First-principles data

Co₆TiGe₆ (#191), (112̄2) surface plane, slab: large by RPBE -> adsorption energy of COOH by RPBE -1.48 eV, adsorption energy of HCOO by RPBE -1.73 eV, adsorption energy of COOH less that of HCOO by RPBE 0.24 eV
CoTeS (#29), (100) surface plane, slab: large by RPBE -> adsorption energy of COOH by RPBE -0.05 eV, adsorption energy of HCOO by RPBE -0.36 eV, adsorption energy of COOH less that of HCOO by RPBE 0.31 eV
Bi₁₁InPd₆ (#5), (310) surface plane by RPBE -> adsorption energy of COOH by RPBE 0.10 eV, adsorption energy of HCOO by RPBE -0.77 eV, adsorption energy of COOH less that of HCOO by RPBE 0.87 eV
AlAu₃ReSi (#11), (001) surface plane by RPBE -> adsorption energy of COOH by RPBE 0.15 eV, adsorption energy of HCOO by RPBE -0.14 eV, adsorption energy of COOH less that of HCOO by RPBE 0.29 eV